Ag2AuIn (space group No. 123) by PBEsol -> direction-averaged ρλ 9.203 10⁻¹⁶ Ω m², ρλ figure of merit for basal-plane transport 8.761 10⁻¹⁶ Ω m², ρλ figure of merit for c-axis transport 10.24 10⁻¹⁶ Ω m², Poisson's ratio (Voigt–Reuss–Hill average) 0.396
HfLiZn (space group No. 187) by PET-OMat-S (machine-learned potential) -> formation energy 0.0 eV/atom
Zr2Zn2GaAl (space group No. 187) by HSE06 -> C33 173.2 GPa, C44 103.3 GPa, Poisson's ratio (Voigt–Reuss–Hill average) 0.205, polycrystalline P-wave velocity 5.899 km s⁻¹, aggregate shear-wave velocity VS 3.593 km s⁻¹, θD from elastic constants 456.0 K
Ba2TaS2Se2 (space group No. 139) by TPSS -> density of states within about 0.2 eV of the Fermi energy 0.502 states/eV per atom
La4Te2Se2H3F (space group Cm) by LDA (remark: doubtful: it includes the strain energy of another functional's geometry) -> formation energy -1.9 eV/atom
CdInGaSe2Te2 (space group No. 5), external pressure of 3 GPa by r2SCAN (remark: without LO-TO splitting) -> top zone-centre optical mode 248 cm^-1
LiYSe2 (space group I41/amd) by HSE06 -> V/N 23 Å3/atom
Ti2Pt2GeSn (space group No. 160) by r2SCAN+D3(BJ)-ATM -> V/N 18 Å3/atom
YCuTe2O8 (space group No. 2) by PBEsol -> formation energy -1.4 eV/atom
Na2Mg2SbBi (space group No. 99) by r2SCAN+rVV10 -> calculated minimum direct band gap 1.177 eV
PbZn3TeSeS2 (space group No. 6) by HSE06 -> calculated density 5.467 g/cm3, average nearest-neighbour interatomic distance 2.482 Å, length of lattice vector a 6.056 Å, cell parameter along the b axis 4.169 Å, c 8.167 Å, lattice angle β of the conventional cell 96.89 deg
VWGe2Si2 (space group No. 99) by HSE06 (remark: doubtful: it includes the strain energy of another functional's geometry) -> formation energy -0.2 eV/atom
PtAlF6 (space group No. 12), at the lattice parameters of PtInF6 by r2SCAN+rVV10 -> wavenumber of the lowest-lying optical phonon at the Brillouin zone centre (negative if imaginary) 101.5 cm^-1
LiCu2BiS4 (space group No. 121), under biaxial strain of +0.75% in the (001) plane by MS1 -> calculated electronic band gap 0.0 eV
HfZrTiSe6 (space group No. 149) by vdW-DF-cx -> formation energy -1.3 eV/atom
LiZn2ScSe4 (space group No. 121), external pressure of 1 GPa by r2SCAN -> V/N 24 Å3/atom
Ga4AlP4As (space group No. 44) by PBEsol+SOC -> V/N 21 Å3/atom
GaAlAsSb (space group P3m1), -2.4% biaxial strain in the (0001) plane by r2SCAN+D4 -> elastic strain energy 14.85 meV/atom, mean in-plane normal stress in the tension-positive convention -4.071 GPa
LiCa2NTe (space group No. 123) by PBEsol on HSE06 bands + spin-orbit coupling -> electron mobility (directional average, 300 K) 125.0 cm²/(V s), electron mobility in the ab plane at 300 K 101.1 cm²/(V s), μe along c at 300 K 172.9 cm²/(V s), isotropically averaged hole mobility (T = 300 K) 68.27 cm²/(V s), hole drift mobility μp (⊥ c, T = 300 K) 85.93 cm²/(V s), c-axis μp at 300 K 32.95 cm²/(V s)
As4S3O (space group No. 1) by PET-OMAD-S+D3(BJ) (machine-learned potential) (remark: without LO-TO splitting) -> top zone-centre optical mode 513 cm^-1
MgZn2N2 (space group P-3m1), +1% biaxial strain in the (0001) plane by HSE06 -> calculated minimum direct band gap 1.469 eV
Zn2SiO4 phase III, under biaxial strain of -0.5% in the (010) plane by r2SCAN+D3(BJ)-ATM -> direction-averaged optical dielectric constant 3.004, n∞ (orientational average) 1.733 [experiment: unstrained Zn2SiO4 (willemite): refractive index = 1.691 (natural mineral)]
Hg4S3Te (space group R3m) by r2SCAN+SOC -> V/N 28 Å3/atom
Ga2AlB2N5 (space group No. 160) by r2SCAN0+SOC -> calculated electronic band gap 5.1 eV
Mo2GaC (space group No. 187) by PBEsol -> unscreened plasma frequency along c 3.144 eV, direction-averaged ρλ 10.79 10⁻¹⁶ Ω m², ρλ figure of merit for basal-plane transport 8.794 10⁻¹⁶ Ω m², ρλ figure of merit for c-axis transport 19.80 10⁻¹⁶ Ω m², energy per atom referenced to the R3m structure 65.57 meV/atom, Poisson's ratio (Voigt–Reuss–Hill average) 0.264
MgZrN2 (space group No. 141), (001) plane strained biaxially by -3%, remaining dimensions unchanged by AM05 -> elastic strain energy 38.93 meV/atom, mean in-plane normal stress in the tension-positive convention -19.69 GPa
TiHfSb (space group No. 107) by HSE06 -> density of states within about 0.2 eV of the Fermi energy 0.729 states/eV per atom, average band velocity magnitude at EF 2.645 10⁵ m/s
HfAlSe (space group No. 129), at the lattice parameters of HfGaSe by HSEsol+SOC -> density of states within about 0.2 eV of the Fermi energy 0.249 states/eV per atom
GeSe (space group No. 31) by HSE06 -> calculated electronic band gap 1.1 eV [experiment: GeSe (orthorhombic distorted rocksalt, Pnma): band gap = 1.1 eV]
Fr4Ag3AuS4 (space group No. 12) by HISS+SOC -> calculated electronic band gap 2.9 eV
Sr2Mg3O5 (space group No. 71), uniaxial strain ε = -0.8% along [001] by AK13 -> direction-averaged optical dielectric constant 3.197, n∞ (orientational average) 1.788
Sc2Rh6B (space group No. 225) by vdW-DF3-opt1 -> density of states within about 0.2 eV of the Fermi energy 0.625 states/eV per atom